Computed values

AlGaPAs in I-4m2 by GFN1-xTB (tight binding) (remark: doubtful: the cell and its end members may not have kept one structure) -> energy of mixing ΔE_mix (reference states: Al2PAs and Ga2PAs, both in space group P4/mmm) -38.55 meV/atom